Formula  System  Method  Remark  Energy of the transition state relative to the gas-phase reactant [eV]
reaction Rh(MeCp)(chd)* → Rh(MeCp)* + chd* on Rh(111) precovered with 10.2 H per nm²  1.57 nm² cell, chd: 1,3-cyclohexadiene  r2SCAN+rVV10//rev-vdW-DF2  the same calculation in rev-vdW-DF2 missed its lab check on clean surfaces' barriers; any barrier to entering the layer is left out; the saddle is mainly another motion than the bond's breaking; the slab's lower magnetic state isn't used  -0.07
CH3CH2OH* → CH3CHOH* + H* on Ru(0001) precovered with 1.3 dmpd nm⁻²  1.59 nm² cell, dmpd: 2,4-dimethylpentadienyl  optB88-vdW//rev-vdW-DF2  the same calculation in rev-vdW-DF2 missed its lab check on clean surfaces' barriers; any barrier to entering the layer is left out  0.03
reaction Ni(Me-amd)2* → Ni(CH3NC(CH3)NCH2)(Me-amd)* + H* on Al/Ni-terminated NiAl(110) precovered with 12.2 Al per nm²  1.64 nm² cell, Me-amd: N,N'-dimethylacetamidinate  RPBE//rev-vdW-DF2  the surface itself rearranges  -1.04
the reaction SiH3CH3* → SiH2CH3* + H* on Si-terminated tetragonal MoSi2(112) precovered with 12.1 O per nm²  1.24 nm² cell  optB88-vdW//rev-vdW-DF2  the same calculation in rev-vdW-DF2 missed its lab check on clean surfaces' barriers; the layer has a lower arrangement that the search missed; the surface itself rearranges; may include a further rebuilding of the surface  0.67